First-principles data

orthorhombic PtMo2B2 (Immm, orthorhombic) / r2SCAN / formation energy from the elements -0.38 eV atom⁻¹
tetragonal AlAuPd2 (P4/mmm, tetragonal) / LDA / formation energy from the elements -0.63 eV atom⁻¹
monoclinic AlZnPt3Ca (P2/m, monoclinic) / HSE06 / formation energy from the elements -0.94 eV atom⁻¹
cubic PbNi2Ta (Fm-3m, cubic) / PBEsol / formation energy from the elements 0.12 eV atom⁻¹
tetragonal SrLi4N2 (I41/amd, tetragonal) / PBEsol+D3 / formation energy from the elements -0.73 eV atom⁻¹
Zr6AlO (R-3) / r2SCAN+D3(BJ) / formation energy from the elements -0.85 eV atom⁻¹
monoclinic Zn4Te3Se (Cm, monoclinic) / HSE06 / formation energy from the elements -0.55 eV atom⁻¹
tetragonal VTi2CN2 (I4/mmm, tetragonal) / PBEsol / formation energy from the elements -1.46 eV atom⁻¹
ZrTiSi2 (Pmc21) / LDA / formation energy from the elements -0.90 eV atom⁻¹
CuAg (P-6m2) / vdW-DF3-opt1 / formation energy from the elements 0.14 eV atom⁻¹
Al2BP3 (I-4m2) / WC (remark: doubtful: it includes the strain energy of another functional's geometry) / formation energy from the elements -0.33 eV atom⁻¹
orthorhombic Fe3Ru3TiHf2Si3 (Imm2, orthorhombic) / SevenNet-0 (machine-learned potential) / formation energy from the elements -0.67 eV atom⁻¹
monoclinic Sn3CdPb2S6 (C2/m, monoclinic) / PET-MAD-S 1.6 (machine-learned potential) / formation energy from the elements -0.56 eV atom⁻¹
orthorhombic Ga5Sb3Te3 (Pmm2, orthorhombic) / optB88-vdW (remark: doubtful: it includes the strain energy of another functional's geometry) / formation energy from the elements -0.20 eV atom⁻¹
monoclinic BiAl4InSb4 (Cm, monoclinic) / PBEsol / formation energy from the elements -0.06 eV atom⁻¹
tetragonal Ni2Ir2GeSi (P4mm, tetragonal) / PBEsol / formation energy from the elements -0.35 eV atom⁻¹
wurtzstannite SnZnCu2Se4 / PET-MAD-S 1.6+D3(BJ) (machine-learned potential) / formation energy from the elements -0.45 eV atom⁻¹ [measured: SnZnCu2Se4 (I-4): formation enthalpy -391.91 kJ/mol (298 K, calorimetry from elements)]
hexagonal La2Zn2GeSn (P-6m2, hexagonal) / PET-OMat-S (machine-learned potential) / formation energy from the elements -0.65 eV atom⁻¹
cubic Bi3Li12Sb (Pm-3m, cubic) / MACE-MPA-0 (machine-learned potential) / formation energy from the elements -0.56 eV atom⁻¹
rhombohedral AlMgSr2 (R3m, rhombohedral) / r2SCAN+SOC / formation energy from the elements -0.06 eV atom⁻¹
cubic Li6PO5I (F-43m, cubic) / PBEsol / formation energy from the elements -2.15 eV atom⁻¹
tetragonal BiCa4S2I (I4/mmm, tetragonal) / HSE06 / formation energy from the elements -1.64 eV atom⁻¹
La8AgAuAl2 (I4/mmm) / PET-OMat-S (machine-learned potential) / formation energy from the elements -0.27 eV atom⁻¹
LaAu2Zn3 (P6/mmm) / HSE06 (remark: doubtful: it includes the strain energy of another functional's geometry) / formation energy from the elements -0.54 eV atom⁻¹